Simulation summary

r2SCAN+rVV10 shifted to the HSE06 gap gives K4Sm3TbTe8 (space group R-3m) an index of refraction at 589 nm for light polarized perpendicular to the c-axis of 2.97 and a refractive index n in the crystallographic c direction at λ = 589 nm of 2.62.